Simulation summary

Q: What does r2SCAN on r2SCAN+rVV10 geometries give for the reaction Si-O + HCl → Si-Cl + H-O of one molecule with one Si-O bond in densified amorphous SiO2 (at one 1.62 Å bond picked as typical, with the attacked Si bonded to 4 O, and the leaving O to 2 Si at an angle of 137° to the bond) (remark: barely checked against measurements; the glass is a bond-switching model; probably about 0.2 eV too low, to judge by coupled cluster on molecules; the highest of 2 saddles)?
A: The transition-state energy (relative to the free gas and the empty glass) is 2.93 eV and the activation barrier (from the molecule's lowest state beside the bond) is 1.24 eV.

Q: What does r2SCAN ΔSCF on r2SCAN+rVV10 geometries give for a surface Cu atom (bonded to 8 Cu, and to O of the adsorbate; 0.1 Å above the adsorbate-free surface's top heavy atom; one of 4 alike) beside adsorbed atomic O on clean Cu(100) (at a coverage of 0.99/nm²)?
A: The core-level Cu 2p3/2 binding energy (from the Fermi level, calibrated to one measured line) is 932.32 eV, the core-level Cu 2p3/2 binding-energy shift (relative to the substrate's own line) is -0.48 eV, the initial-state part of the Cu 2p3/2 shift (relative to the substrate's own line) is -0.53 eV and the final-state (screening) part of the Cu 2p3/2 shift (relative to the substrate's own line) is 0.05 eV.

Task: estimate the HSE06-D3(BJ) on r2SCAN+rVV10 geometries result for a parallel bilayer of CdI2-type ZnBr2 on SnSe2 midway between AbC AbC and AbC BcA stacking (site order bottom to top, uppercase = anion, coherently strained layers) (remark: not checked against measurements).
Answer: electrostatic potential step (vacuum above minus below) 66.9 mV

Q: What does harmonic transition-state theory on RPBE//rev-vdW-DF2 give for the reaction Ru(cyclo[C(CH2CH3)CCHCHCH])(dmpd)* → Ru(dmpd)* + cyclo[C(CH2CH3)CCHCHCH]* on Ru(10-15) (dmpd: 2,4-dimethylpentadienyl) (remark: an adsorbate's ring lies on the surface, and has nearly left its metal)?
A: The log10 of the forward rate constant in s⁻¹ (200 °C) is 8.3, the log10 of the forward rate constant in s⁻¹ (300 °C) is 9.2 and the log10 of the forward rate constant in s⁻¹ (400 °C) is 9.9.

Q: What does r2SCAN on r2SCAN+rVV10 geometries give for one H2 molecule in amorphous GeSe (remark: not checked against measurements; a learned potential made the glass; in some cells the top is approximate, as no saddle converged, or a lower path may be missing)?
A: The barrier to permeation (highest point of the easiest path through the glass, relative to the free gas, median over 5 cells) is 0.83 eV and the barrier to diffusion (highest point of the easiest path through the glass, relative to the lowest site, median over 5 cells) is 0.74 eV.

Q: What does PW6B95-D3(BJ)//ωB97X-D3(BJ) give for a ligand-exchange intermediate for MoI4(g) + Zn(C2H5)2(g) → Mo(C2H5)I3(g) + Zn(C2H5)I(g) (triplet, with both the old and the new bonds, off the path) (remark: not checked against measurements)?
A: The enthalpy at 298 K relative to the separated reactants is -43.6 kJ/mol.

Q: What does DD-PBE0 on HSE06 geometries give for the La_Zr-Ta_Hf complex in HfZrO4 (hafnium zirconate) (Pc) (polar orthorhombic phase, Hf and Zr in alternate (001) planes, charge -1, spin 1/2, about C1 symmetry, nucleus: O with 1 Ta at 2.07 Å, 2 Zr at 2.13 to 2.25 Å and 1 Hf at 2.29 Å, 2.07 Å from the atom with the most spin)?
A: The isotropic ¹⁷O hyperfine coupling a is 1.86 MHz, the axial ¹⁷O hyperfine coupling b (A∥ = a + 2b) is -3.12 MHz, the quadrupole coupling eQVzz/h of ¹⁷O is -1.66 MHz and the net spin on the atom (in its Voronoi cell) is 0.029 electrons.

Q: What does TASK give for a missing oxygen atom near the interface of o-HfO2(100) on a-SiO2 (interface 2, 0.4 Å deep in orthorhombic HfO2, Hf coordination 2) (remark: one site in one model; shallow levels aren't counted)?
A: The stable charge with the Fermi level at the VBM of orthorhombic HfO2 is 2 e and the stable charge with the Fermi level at the CBM of orthorhombic HfO2 is -2 e.

Task: estimate the r2SCAN+rVV10 with PBEsol's Born charges and ε∞ result for perovskite SrHfO3 with 2 Sn for Hf in 8 formula units (one quasi-random cell, stress-free, space group P21/m, pseudocubic axes a ≤ b ≤ c, single domain at 0 K and fixed strain) (remark: this method missed its lab check).
Answer: lowest principal static permittivity 21.2, middle principal static permittivity 24.7 and highest principal static permittivity 25.0

Task: estimate the r2SCAN meta-GGA result for interstitial oxygen near the interface between amorphous ZrO2 and the underlying amorphous Al2O3 (2.7 Å into the amorphous Al2O3 from interface 1, bonded to 1 Al + 1 O at charge +2, bonded to 2 Al + 1 Zr at charge -2, Fermi level at the VBM of amorphous ZrO2, against O2 molecules) (remark: one site in one model; its depth differs with its charge; not checked against measurements).
Answer: formation energy (charge -2) 2.79 eV

Task: estimate the r2SCAN meta-GGA result for Pd_Hf in HfN (hafnium mononitride) (Fm-3m) (chemical-potential range limited by precipitation of the pure elements or by vacancies forming spontaneously, without other compounds as competing phases) (remark: not checked against measurements).
Answer: solution energy (Hf-rich, Pd from bulk Pd) 3.12 eV and solution energy (N-rich, Pd from bulk Pd) 2.23 eV

Q: What does HSE06 band edges on the r2SCAN+rVV10 line-up give for a shorted capacitor of wurtzite Al0.67Sc0.33N (0001) between Mo(110) electrodes (8 cation planes thick, ordered alloy with zigzag chains of the rarer cation, bcc Mo strained to fit the film, single domain, with Ga in place of all the outermost cations at its top interface, polarized away from the top interface) (remark: this method missed its lab check; an interface reacted)?
A: The electron barrier (interface that the polarization points away from) is 0.99 eV, the electron barrier (interface that the polarization points toward) is 1.83 eV, the hole barrier (interface that the polarization points away from) is 3.38 eV and the hole barrier (interface that the polarization points toward) is 2.54 eV.

Q: What does r2SCAN meta-GGA give for fluorine substituting for oxygen in amorphous InGaZnO4 (O site originally coordinated by Zn (1.91 Å) and three In (2.09, 2.18 and 2.27 Å)) (remark: a learned potential made the glass; not checked against measurements; one site in one model)?
A: The Fermi level, counted upwards from the conduction band minimum, at which the ion takes two electrons and parts into a neutral O vacancy and a distant ion (charge +1) is 0.45 eV.

Q: What does r2SCAN+rVV10 give for the band of the Si-H stretch of SiH bonded to four Mo (one mode per cell) at the reacting site after the step SiH2* → SiH* + H* (earlier: SiH4 dissociates at its bond to H, then the fragment gives H to the face) on clean Mo(110) (slab model with a cell area of 1.1 nm²) (remark: the product may have lower forms)?
A: The mean length of the stretching bonds is 1.492 Å and the Cartesian force constant between the bond's two atoms (along the bond) is 16.3 eV/Å².

Q: What does HSE06 hybrid DFT give for Ti_Zr in monoclinic zirconium oxide (total magnetic moment 1 μB for q = -1 and 2 μB for q = -2) (remark: the host also self-traps holes; such values missed their lab check)?
A: The emission width at 0 K (hole capture at charge -2) is 0.56 eV.

Task: estimate the r2SCAN meta-GGA result for the Ga_Ge-N_Ge complex in Ge (germanium) (at the measured lattice, charge 0, atom: Ga with 1 N at 2.18 Å and 3 Ge at 2.48 to 2.49 Å, part of the defect).
Answer: Bader charge of Ga (ground state) 0.61 e